DFT results

We ran r²SCAN on the (010) surface of LaRh6In5 in Cmmm (6.8 Å film) (remark: doubtful) and found that its electronic density of states near the Fermi level (within about 0.2 eV) is 0.617 states/eV per atom.

When MgTi2Rh3 in P4/mmm is calculated with r²SCAN, the electronic density of states near the Fermi level (within about 0.4 eV) is 0.740 states/eV per atom.

When Au substituting for Mg (site 3 of 3) in Ba2Mg4Sn3Ge in C222 (1 in 12) is calculated with r²SCAN, the cell parameter a is 6.837 Å, the b-axis lattice constant is 6.825 Å, the c is 12.07 Å, the doped-site bond distance d_avg, averaged over the 5 nearest neighbours is 2.770 Å and the ΔV_atom/V_atom is -0.609 %.

We ran HSE12s on the (110) surface plane of Zn3S2Se in Cmc21 (11.3 Å thick) and found that its calculated electronic band gap is 3.5 eV.

We ran r2SCAN+rVV10 on a neutral Ni vacancy in Pt4Ni3 in R3 (28-atom cell, Pt-rich) (remark: doubtful: it includes the strain energy of another functional's geometry) and found that its energy of formation is 1.2 eV.

When the (11-20) surface of Hf2ZrTiN4 in P3m1 (7.7 Å film) is calculated with SOGGA, the electron work function is 3.8 eV.

We ran r2SCAN+D3(BJ)-ATM on the (010) surface of Rb2TiF5 in Immm (12.6 Å film) and found that its E_surf is 0.6 J/m^2.

We ran HSE06 on RbO2F2 in C2/m and found that its electronic density of states near the Fermi level (within about 0.2 eV) is 0.593 states/eV per atom.

We ran PBEsol on Mg2GeSiAs4 in I-4 and found that its ΔH_f is -0.3 eV per atom.

We ran r²SCAN on the (100) surface plane of Pb3Sn2SeTe4 in Imm2 (8.9 Å thick) and found that its calculated electronic band gap is 0.7 eV.

We ran GAM on the (010) surface of AgGaS2 in Pna21 (4.0 Å film) and found that its EA is 3.6 eV.

We ran PBEsol on Ca4PbGeO8 in Cmmm (remark: doubtful: it relaxed to a cell whose proportions differ from the given one's by over 8%) and found that its ΔH_f is -2.3 eV per atom.

When the neutral point defect H_i in Pd7Cu3 in C2/m (in the palladium-rich limit, using a cell of 30 atoms) is calculated with r²SCAN, the energy of formation is 0.0 eV.

We ran MGGAC on the neutral point defect Cu_Al in CuGaAl in P4/nmm (periodic cell with 24 atoms) and found that its electronic density of states near the Fermi level (within about 0.4 eV) is 0.290 states/eV per atom.

We ran HSE06 on the neutral point defect V_Rb in RbSnBi in P63mc (periodic cell with 24 atoms) and found that its calculated energy separation between the highest filled and lowest empty states is 0.000 eV.

We ran PBEsol on the (110) surface plane of VMnFeAl in F-43m (8.0 Å thick) (remark: doubtful) and found that its E_surf is 2.8 J/m^2.